Calculated properties

* Ta4Co2B (Fd-3m, #227): DFT (PBE) magnetic moment 0.2 μB per atom
* AlBN2 (R3m, #160), at a pressure of 10 GPa: GW (G₀W₀@PBE) calculated direct gap E_g,dir 5.511 eV
* Ba3Cd3SiGe2 (R32, #155): SevenNet-0 (machine-learned potential) (remark: without LO-TO splitting) highest-frequency Γ mode without LO–TO splitting 229 cm-1
* Sn6SiO8 (P63mc, #186), +1% strain along [0001], no Poisson relaxation: HSE06@PBE calculated energy band gap 2.6 eV
* Ba2V2O7 (Cmcm, #63): PBE+U maximum spin magnetic moment on a single atom 0.000 μB
* rock salt TiN (Fm-3m, #225), +1.5% strain along [111], no Poisson relaxation: PET-MAD-S 1.6 (machine-learned potential) elastic strain energy 2.603 meV per atom, uniaxial normal stress (compression negative) 5.894 GPa
* Na3FeP2 (Ibam): DFT (PBE) a 6.831 Å, b lattice parameter 13.02 Å, c lattice constant 5.698 Å
* B2NP (P-6m2, #187), at a pressure of 4.5 GPa: PBE+D3(BJ) a 2.891 Å, c lattice constant 6.040 Å, mass density 2.529 g cm⁻³, avg. NN distance r_NN 1.669 Å, minimum first-shell distance around B 1.669 Å, longest B bond length in the first coordination shell 1.669 Å